Relaxed structures from a DFT study of Ru substituting for Si at the coincidence interface of Si-terminated CoSi2(111) with Ta-terminated WC-type TaN(0001)

They can include metastable forms and reference structures, such as a clean host or a free molecule. Learned potentials proposed many of the starting structures, and made any amorphous part.

A slab (Co35N36RuSi69Ta48), relaxed in r2SCAN with the first 45 atoms held:
189
Lattice="9.3964 3.255 0 -7.5171 6.51 0 0 0 37.41" pbc="T T F"
N -0.974 2.744 13.722
N -3.788 3.32 13.722
N 6.529 3.841 13.749
N 0.934 4.908 13.749
N -1.882 5.469 13.722
N -4.71 6.039 13.749
N -0.03 0.044 13.817
N 4.682 1.687 13.768
N 1.865 2.205 13.768
N 3.722 4.386 13.768
N 2.799 7.108 13.817
N -0.016 7.635 13.817
Ta -1.312 1.146 15.223
Ta 0.571 3.227 15.17
Ta -2.215 3.844 15.227
Ta -5.002 4.412 15.223
Ta 5.255 4.995 15.17
Ta -0.329 5.974 15.223
Ta -3.073 6.565 15.17
Ta 1.574 0.55 15.258
Ta 6.261 2.263 15.258
Ta 3.423 2.759 15.314
Ta 2.434 5.465 15.258
Ta 1.544 8.184 15.473
Si -0.207 0.553 17.38
Si 5.188 3.728 17.352
Si 1.702 3.803 17.352
Si 3.328 7.006 17.38
Si -0.368 7.228 17.38
Si -4.138 7.257 17.352
Si -2.215 3.844 17.686
Co -0.345 2.753 17.779
Co 7.234 2.831 17.846
Co -5.937 5.933 17.846
Co -2.204 6.009 17.779
Co 1.456 6.023 17.846
Co 5.302 6.026 17.779
Co 3.423 2.759 18.279
Si 1.526 1.652 18.813
Si -0.294 4.922 18.784
Si 7.155 4.897 18.784
Si -4.108 4.968 18.784
Si 3.413 4.956 18.813
Si -2.187 8.18 18.813
Si 1.544 8.184 18.778
Ta 1.543 0.59 6.505
Ta -1.275 1.131 6.503
Ta 6.243 2.217 6.504
Ta 3.423 2.76 6.502
Ta 0.605 3.303 6.501
Ta -2.215 3.845 6.498
Ta -5.035 4.388 6.503
Ta 5.302 4.929 6.501
Ta 2.483 5.473 6.504
Ta -0.335 6.016 6.503
Ta -3.155 6.558 6.501
Ta 1.544 8.185 6.509
N -0.022 0.045 7.983
N 4.677 1.676 7.978
N 1.858 2.216 7.978
N -0.962 2.758 7.975
N -3.782 3.303 7.975
N 6.555 3.844 7.978
N 3.735 4.387 7.978
N 0.918 4.93 7.978
N -1.9 5.473 7.975
N -4.722 6.015 7.978
N 2.795 7.101 7.983
N -0.02 7.643 7.983
Ta 1.543 0.589 9.411
Ta -1.275 1.129 9.408
Ta 6.243 2.216 9.411
Ta 3.423 2.759 9.408
Ta 0.605 3.301 9.403
Ta -2.215 3.844 9.399
Ta -5.036 4.388 9.408
Ta 5.301 4.929 9.403
Ta 2.483 5.473 9.411
Ta -0.334 6.016 9.408
Ta -3.154 6.558 9.403
Ta 1.544 8.184 9.423
N -0.024 0.041 10.879
N 4.678 1.679 10.865
N 1.86 2.214 10.866
N -0.964 2.755 10.857
N -3.784 3.306 10.857
N 6.554 3.842 10.862
N 3.732 4.386 10.866
N 0.92 4.93 10.862
N -1.896 5.473 10.857
N -4.722 6.017 10.862
N 2.793 7.104 10.879
N -0.017 7.643 10.88
Ta 1.541 0.589 12.331
Ta -1.28 1.123 12.32
Ta 6.244 2.214 12.331
Ta 3.423 2.759 12.331
Ta 0.607 3.297 12.304
Ta -2.215 3.844 12.299
Ta -5.039 4.396 12.32
Ta 5.297 4.929 12.304
Ta 2.485 5.475 12.331
Ta -0.325 6.014 12.32
Ta -3.152 6.562 12.304
Ta 1.544 8.184 12.375
Si -0.339 2.75 20.259
Si 7.191 2.764 20.266
Si -5.973 6.009 20.269
Si -2.203 6.017 20.256
Si 1.536 6.017 20.267
Si 5.297 6.025 20.259
Si 3.424 2.759 20.475
Co -4.087 4.936 21.029
Co -0.339 4.921 21.032
Co 7.177 4.936 21.029
Co 1.545 8.184 21.036
Co 1.51 1.656 21.074
Co 3.421 4.97 21.067
Co -2.177 8.167 21.07
Si -0.365 0.579 21.846
Si -2.218 3.845 21.831
Si 1.536 3.851 21.848
Si 5.31 3.855 21.841
Si -4.09 7.093 21.848
Si -0.311 7.081 21.84
Si 3.429 7.128 21.841
Si -4.093 4.94 23.349
Si 1.54 1.674 23.379
Si -0.332 4.929 23.351
Si 3.42 4.931 23.374
Si 7.187 4.933 23.35
Si -2.211 8.182 23.376
Si 1.546 8.189 23.355
Co -0.333 0.591 24.147
Co -2.221 3.849 24.123
Co 1.541 3.837 24.147
Co 5.308 3.85 24.13
Co -4.1 7.109 24.147
Co -0.328 7.096 24.133
Co 3.429 7.103 24.129
Si -0.359 2.77 24.893
Si 3.441 2.775 24.898
Si 7.174 2.754 24.888
Si -5.971 5.997 24.898
Si -2.207 6.01 24.882
Si 1.551 6.022 24.887
Si 5.304 6.017 24.888
Si -0.343 0.585 26.435
Si -2.198 3.843 26.442
Si 5.295 3.833 26.444
Si 1.545 3.855 26.434
Si -4.084 7.095 26.435
Si -0.331 7.099 26.438
Si 3.422 7.116 26.444
Co -0.332 2.758 27.213
Co 3.421 2.757 27.215
Co 7.199 2.76 27.189
Co -5.972 6.02 27.216
Co -2.221 6.027 27.185
Co 1.543 6.002 27.188
Co 5.305 6.015 27.183
Ru 1.545 1.675 28.019
Si -4.08 4.91 27.969
Si -0.351 4.945 27.974
Si 3.439 4.947 27.971
Si 7.161 4.93 27.971
Si -2.188 8.194 27.977
Si 1.544 8.158 27.978
Si -0.349 2.767 29.539
Si 3.444 2.768 29.541
Si 7.198 2.755 29.492
Si -5.97 5.994 29.541
Si -2.215 6.025 29.49
Si 1.541 6.004 29.492
Si 5.306 6.012 29.5
Co 1.548 1.673 30.313
Co -4.088 4.937 30.256
Co -0.339 4.927 30.265
Co 3.418 4.927 30.258
Co 7.192 4.923 30.259
Co -2.209 8.191 30.268
Co 1.552 8.178 30.269
Si -2.23 3.844 30.922
Si 5.31 3.862 30.925
Si -0.335 7.099 30.924
Si 3.436 7.088 30.923
Si -0.346 0.578 30.962
Si 1.541 3.862 30.96
Si -4.076 7.095 30.962

A slab (Co35N36RuSi69Ta48), relaxed in r2SCAN with the first 45 atoms held:
189
Lattice="9.3964 3.255 0 -7.5171 6.51 0 0 0 37.41" pbc="T T F"
N -0.974 2.744 13.722
N -3.788 3.32 13.722
N 6.529 3.841 13.749
N 0.934 4.908 13.749
N -1.882 5.469 13.722
N -4.71 6.039 13.749
N -0.03 0.044 13.817
N 4.682 1.687 13.768
N 1.865 2.205 13.768
N 3.722 4.386 13.768
N 2.799 7.108 13.817
N -0.016 7.635 13.817
Ta -1.312 1.146 15.223
Ta 0.571 3.227 15.17
Ta -2.215 3.844 15.227
Ta -5.002 4.412 15.223
Ta 5.255 4.995 15.17
Ta -0.329 5.974 15.223
Ta -3.073 6.565 15.17
Ta 1.574 0.55 15.258
Ta 6.261 2.263 15.258
Ta 3.423 2.759 15.314
Ta 2.434 5.465 15.258
Ta 1.544 8.184 15.473
Si -0.207 0.553 17.38
Si 5.188 3.728 17.352
Si 1.702 3.803 17.352
Si 3.328 7.006 17.38
Si -0.368 7.228 17.38
Si -4.138 7.257 17.352
Si -2.215 3.844 17.686
Co -0.345 2.753 17.779
Co 7.234 2.831 17.846
Co -5.937 5.933 17.846
Co -2.204 6.009 17.779
Co 1.456 6.023 17.846
Co 5.302 6.026 17.779
Co 3.423 2.759 18.279
Si 1.526 1.652 18.813
Si -0.294 4.922 18.784
Si 7.155 4.897 18.784
Si -4.108 4.968 18.784
Si 3.413 4.956 18.813
Si -2.187 8.18 18.813
Si 1.544 8.184 18.778
Ta 1.543 0.589 6.506
Ta -1.275 1.131 6.504
Ta 6.243 2.217 6.506
Ta 3.423 2.76 6.504
Ta 0.604 3.302 6.502
Ta -2.215 3.845 6.5
Ta -5.035 4.388 6.505
Ta 5.302 4.929 6.502
Ta 2.483 5.473 6.506
Ta -0.335 6.016 6.504
Ta -3.155 6.558 6.502
Ta 1.544 8.185 6.511
N -0.022 0.045 7.984
N 4.676 1.676 7.979
N 1.858 2.216 7.979
N -0.962 2.758 7.976
N -3.782 3.303 7.976
N 6.555 3.844 7.979
N 3.735 4.387 7.979
N 0.918 4.93 7.979
N -1.901 5.473 7.976
N -4.722 6.015 7.979
N 2.795 7.101 7.984
N -0.02 7.643 7.984
Ta 1.543 0.589 9.412
Ta -1.275 1.13 9.409
Ta 6.243 2.216 9.412
Ta 3.423 2.76 9.409
Ta 0.605 3.301 9.405
Ta -2.215 3.844 9.4
Ta -5.036 4.388 9.409
Ta 5.301 4.929 9.405
Ta 2.483 5.473 9.412
Ta -0.334 6.016 9.409
Ta -3.154 6.558 9.405
Ta 1.544 8.184 9.424
N -0.024 0.041 10.88
N 4.677 1.679 10.866
N 1.86 2.213 10.866
N -0.964 2.755 10.857
N -3.784 3.306 10.857
N 6.554 3.842 10.862
N 3.732 4.386 10.866
N 0.92 4.93 10.862
N -1.897 5.473 10.857
N -4.722 6.017 10.862
N 2.793 7.104 10.88
N -0.017 7.643 10.88
Ta 1.541 0.589 12.331
Ta -1.28 1.123 12.32
Ta 6.244 2.214 12.331
Ta 3.423 2.759 12.331
Ta 0.607 3.297 12.304
Ta -2.215 3.844 12.299
Ta -5.039 4.396 12.32
Ta 5.297 4.929 12.304
Ta 2.485 5.475 12.331
Ta -0.325 6.014 12.32
Ta -3.152 6.562 12.304
Ta 1.544 8.184 12.376
Si -0.34 2.749 20.262
Si 7.189 2.763 20.268
Si -5.971 6.006 20.268
Si -2.203 6.015 20.257
Si 1.538 6.018 20.268
Si 5.296 6.023 20.258
Si 3.425 2.76 20.471
Co -4.085 4.931 21.03
Co -0.337 4.921 21.032
Co 7.174 4.933 21.031
Co 1.545 8.185 21.036
Co 1.51 1.654 21.07
Co 3.422 4.971 21.07
Co -2.178 8.163 21.069
Si -0.364 0.579 21.844
Si -2.214 3.842 21.834
Si 1.536 3.847 21.846
Si 5.309 3.849 21.842
Si -4.093 7.091 21.843
Si -0.311 7.08 21.843
Si 3.428 7.129 21.845
Si 1.54 1.675 23.379
Si -4.088 4.93 23.352
Si -0.334 4.924 23.354
Si 3.423 4.936 23.377
Si 7.184 4.931 23.355
Si -2.208 8.182 23.376
Si 1.548 8.187 23.357
Co -0.34 0.591 24.135
Co -2.212 3.841 24.13
Co 1.543 3.845 24.136
Co 5.307 3.845 24.131
Co -4.092 7.1 24.132
Co -0.328 7.091 24.133
Co 3.429 7.109 24.135
Si -0.335 2.759 24.928
Si 3.426 2.76 24.892
Si 7.181 2.754 24.888
Si -5.97 6.017 24.893
Si -2.211 6.012 24.883
Si 1.551 6.018 24.893
Si 5.303 6.013 24.887
Si -0.33 0.588 26.429
Si -2.213 3.841 26.426
Si 1.549 3.848 26.428
Si 5.303 3.836 26.434
Si -4.083 7.1 26.433
Si -0.333 7.103 26.436
Si 3.43 7.103 26.44
Co -0.331 2.759 27.243
Co 3.421 2.761 27.195
Co 7.191 2.761 27.193
Co -5.966 6.021 27.197
Co -2.21 6.006 27.189
Co 1.546 6.018 27.197
Co 5.308 6.006 27.194
Si 1.564 1.667 27.981
Si -4.085 4.92 27.971
Si -0.331 4.946 27.973
Si 3.417 4.926 27.979
Si 7.172 4.917 27.974
Si -2.211 8.182 27.968
Si 1.552 8.194 27.979
Si 7.167 2.737 29.494
Si 3.457 2.754 29.494
Si -5.938 6 29.499
Si -2.219 6.042 29.491
Si 1.548 6.049 29.5
Si 5.278 5.993 29.497
Ru -0.328 2.758 29.581
Co 1.587 1.659 30.267
Co -4.083 4.915 30.26
Co 3.416 4.93 30.268
Co 7.157 4.905 30.26
Co -0.337 4.967 30.258
Co -2.21 8.182 30.26
Co 1.556 8.196 30.27
Si -0.325 0.557 30.893
Si 5.305 3.841 30.919
Si -2.241 3.855 30.887
Si 1.574 3.866 30.892
Si -4.086 7.092 30.918
Si -0.327 7.103 30.918
Si 3.428 7.1 30.907
